DFT results

Calculations on BiAuO₅S (P4̄2₁m) with r2SCAN+rVV10 yield an E_f of -1.0 eV atom⁻¹.
With DFT-r2SCAN, we obtain for Sn₄Fe₄TiHf₂Sc (Pm) a site magnetic moment (max.) of 2.65 μB, a magnetic polarization J of 0.01 T, an absolute value of the spin polarization at E_F of 12 % and a min(E_non-FM) − E_FM of -72 meV per magnetic atom.
With DFT-r2SCAN, we obtain for the (111) face of TcHfSb (F4̄3m) a surface formation energy of 1.2 J/m^2.
With r2SCAN+U, we obtain for Cd3Ni2SnO7 (R-3m) a D_calc of 5.32 g/cc and an energy above the convex hull of competing phases of 556 meV/atom.
With r2SCANh, we obtain for ScZn₂LiS₄ (P3̄m1) a calculated minimum direct band gap of 3.45 eV, a D_calc of 3.40 g/cc and an energy above the convex hull of competing phases of 51 meV/atom.
With DFT-r2SCAN, we obtain for V8WGe (C2/m) a total magnetic moment per atom of 0.2 μB/atom.
With DFT-r2SCAN, we obtain for InGa3O6 (Pna21) an average volume per atom of 11 Å³ per atom.
With r2SCAN+rVV10, we obtain for LaBi2ScO6 (P4/mmm) an E_f of -2.4 eV atom⁻¹.
With DFT-r2SCAN, we obtain for Tm₂S₃ (Immm) a D_calc of 5.81 g/cc. In experiments on Tm2S3 (Ho2S3 type, P21/m), the density is 6.27 g/cm³.
With r2SCAN+U, we obtain for MnTcO3 (Pnma) a shear modulus of elasticity of 85 GPa and a modulus of elasticity in tension of 224 GPa.
Calculations on Pt2ScInTe5 (C2/m) (no spin) with r2SCAN+rVV10 yield an average volume per atom of 26 Å³ per atom.
With DFT-r2SCAN, we obtain for CaNiGe2O6 (C2/c) an E_f of -2.1 eV atom⁻¹.
Calculations on Cr₂La₃N₆ (I4/mmm) with DFT-r2SCAN yield an E_f of -1.2 eV atom⁻¹.
Calculations on beta-MnO2 (P42/mnm) with DFT-r2SCAN yield a calculated minimum direct band gap of 1.07 eV. In experiments on MnO2 (P42/mnm), the band gap is 0.25 eV (pyrolusite).
With r2SCAN+U, we obtain for CaCu₂B₂O₆ (I4̄2m) a bulk modulus K of 91 GPa.
Calculations on ZrGaO₄ (P1̄) with DFT-r2SCAN yield a D_calc of 5.38 g/cc, an energy above the convex hull of competing phases of 96 meV/atom and a crystal binding energy relative to isolated atoms of 5.96 eV atom⁻¹.